Computed values

When I6 Li1 Na1 Zn2 in Cm is calculated with r²SCAN, the mean distance from the Zn site to its 4 nearest neighbours is 2.639 Å.